At the LAK level, LiNbCoAl (space group No. 129) shows a density of states N(E) averaged over approximately EF ± 0.4 eV of 0.649 states/eV per atom.

At the HSE06 level, ordered TiTa0.5Nb0.5CuAl5 (space group No. 139) shows a density of states N(E) averaged over approximately EF ± 0.4 eV of 0.465 states/eV per atom, a G_VRH of 75.12 GPa, a Hill-averaged Young's modulus of 186.6 GPa, a second-order elastic constant C11 of 299.4 GPa, a second-order elastic constant C12 of 27.19 GPa and a second-order elastic constant C13 of 54.64 GPa.

At the PBEsol level, Cr2MoAg12 (space group No. 87) shows a density of states N(E) averaged over approximately EF ± 0.4 eV of 0.576 states/eV per atom, a spin polarisation in the vicinity of the Fermi level of 35.33 % and a max. atomic spin moment ms of 3.639 Bohr magnetons.

At the rVV10 level, C12H8N2Te4 (space group No. 2) ((001) in-plane biaxial strain of +1%) shows a density of states N(E) averaged over approximately EF ± 0.4 eV of 0.106 states/eV per atom, a strain energy per atom of 0.218 meV/atom and a half-trace of the in-plane stress tensor (compression negative) of 0.251 GPa.

According to r²SCAN, Sn6Ge5Si (space group No. 156) (under biaxial strain of -2.4% in the (0001) plane, other dimensions fixed) has a density of states N(E) averaged over approximately EF ± 0.4 eV of 0.171 states/eV per atom and a half-trace of the in-plane stress tensor (compression negative) of -3.360 GPa.

At the HSE06 level, ordered MgHfSb0.5As0.5 (space group No. 63) ((001) in-plane biaxial strain of -0.5%) shows a density of states N(E) averaged over approximately EF ± 0.4 eV of 0.363 states/eV per atom, a strain energy per atom of 0.755 meV/atom and a half-trace of the in-plane stress tensor (compression negative) of -1.107 GPa.

At the r²SCAN level, ordered Sn1.25Si0.75Pb (space group No. 156) ((11-20) in-plane biaxial strain of +1.5%) shows a density of states N(E) averaged over approximately EF ± 0.4 eV of 0.212 states/eV per atom, a strain energy per atom of 3.963 meV/atom and a half-trace of the in-plane stress tensor (compression negative) of 1.246 GPa.

At the N12 level, sigma-Ta2Al (space group No. 136) shows a density of states N(E) averaged over approximately EF ± 0.4 eV of 0.652 states/eV per atom.

According to PBEsol, Mg3PdAu5Zn3 (space group No. 44) (+1.5% uniaxial deformation along [100]) has a density of states N(E) averaged over approximately EF ± 0.4 eV of 0.263 states/eV per atom, a strain energy per atom of 0.868 meV/atom and a σ_uniaxial (tensile > 0) of 0.786 GPa.

At the MS-PBEl level, Be4CdSnS6 (space group No. 10) shows a density of states N(E) averaged over approximately EF ± 0.4 eV of 0.036 states/eV per atom.

At the r2SCAN+D3(BJ) level, Os3O6Br5Cl (space group No. 42) (+1% uniaxial deformation along [100]) shows a density of states N(E) averaged over approximately EF ± 0.4 eV of 0.662 states/eV per atom, a strain energy per atom of 0.774 meV/atom and a σ_uniaxial (tensile > 0) of 1.267 GPa.

According to r²SCAN, Ta7Ag6 (space group No. 166) has a density of states N(E) averaged over approximately EF ± 0.4 eV of 0.780 states/eV per atom.

According to LAK, CuRh5Al9 (space group R3) has a density of states N(E) averaged over approximately EF ± 0.4 eV of 0.411 states/eV per atom.

According to r²SCAN, CsTlRuBr6 (space group No. 129) has a density of states N(E) averaged over approximately EF ± 0.4 eV of 0.420 states/eV per atom, a spin polarisation in the vicinity of the Fermi level of -99.60 %, a max. atomic spin moment ms of 1.456 Bohr magnetons and a relative energy E_rel (reference: F-43m ordering) of -7.026 meV/atom.

According to PBEsol, Ru6In5Sn (space group No. 65) (under biaxial strain of +2% in the (001) plane, other dimensions fixed) has a density of states N(E) averaged over approximately EF ± 0.4 eV of 1.020 states/eV per atom, a strain energy per atom of 15.42 meV/atom and a half-trace of the in-plane stress tensor (compression negative) of 7.411 GPa.

At the PBEsol level, Fe5B2Si (space group No. 140) shows a density of states N(E) averaged over approximately EF ± 0.4 eV of 0.902 states/eV per atom, a spin polarisation in the vicinity of the Fermi level of -40.45 % and a max. atomic spin moment ms of 1.924 Bohr magnetons.

At the r²SCAN level, Y3Cu4Ge4 (space group No. 71) shows a density of states N(E) averaged over approximately EF ± 0.4 eV of 0.217 states/eV per atom.

At the PBEsol+SOC level, MnAu9Co2 (space group No. 123) shows a density of states N(E) averaged over approximately EF ± 0.4 eV of 1.062 states/eV per atom, a max. atomic spin moment ms of 4.029 Bohr magnetons and a magnitude of the largest atomic orbital magnetic moment of 0.088 Bohr magnetons.

According to WC, MgSiB4 (space group No. 191) has a density of states N(E) averaged over approximately EF ± 0.4 eV of 0.158 states/eV per atom.

According to PBEsol, YSiGe (space group No. 191) has a density of states N(E) averaged over approximately EF ± 0.4 eV of 0.538 states/eV per atom.

According to rev-vdW-DF2, HgO (space group I4/mmm) (remark: doubtful) has a density of states N(E) averaged over approximately EF ± 0.4 eV of 0.388 states/eV per atom.

At the PBEsol level, Ta4Al2CN (space group P-31m) shows a density of states N(E) averaged over approximately EF ± 0.4 eV of 0.379 states/eV per atom.

At the r2SCAN+SOC level, NbMoWPt2Si6 (space group P1) (P1 order with 0% unlike pairs) (remark: doubtful: the average over energy may be far from the value at the Fermi level itself, and can even change the other way) shows a density of states N(E) averaged over approximately EF ± 0.4 eV of 0.442 states/eV per atom.

According to PBEsol, BaAgNiAl5 (space group No. 12) has a density of states N(E) averaged over approximately EF ± 0.4 eV of 0.324 states/eV per atom.

At the LDA level, GeIn4STe6 (space group No. 164) (using the GeSb4STe6 cell parameters) shows a density of states N(E) averaged over approximately EF ± 0.4 eV of 0.372 states/eV per atom.

At the mTASK level, KRuO3 (space group No. 221) shows a density of states N(E) averaged over approximately EF ± 0.4 eV of 0.672 states/eV per atom.

According to BEEF-vdW, V2Pd (space group No. 65) has a density of states N(E) averaged over approximately EF ± 0.4 eV of 1.278 states/eV per atom and a relative energy E_rel (reference: Fmmm ordering) of 87.85 meV/atom.

According to mBEEF, ordered LaPdZn0.5Cd0.5 (space group No. 164) has a density of states N(E) averaged over approximately EF ± 0.4 eV of 0.704 states/eV per atom.

At the r²SCAN level, NbMoTi2O8 (space group C222) (-1.5% biaxial strain in the (001) plane) (remark: doubtful: the average over energy may be far from the value at the Fermi level itself, and can even change the other way) shows a density of states N(E) averaged over approximately EF ± 0.4 eV of 0.231 states/eV per atom.

According to HSE06, ordered Hf0.25Zr0.5Ti0.25N (space group No. 47) has a density of states N(E) averaged over approximately EF ± 0.4 eV of 0.292 states/eV per atom.

At the PBEsol+SOC level, Nb2WTiO8 (space group Cmmm) shows a density of states N(E) averaged over approximately EF ± 0.4 eV of 0.431 states/eV per atom.

At the TASK level, Hf3FeCo2 (space group P-3m1) shows a density of states N(E) averaged over approximately EF ± 0.4 eV of 0.412 states/eV per atom, a spin polarisation in the vicinity of the Fermi level of 34.74 % and a max. atomic spin moment ms of 1.573 Bohr magnetons.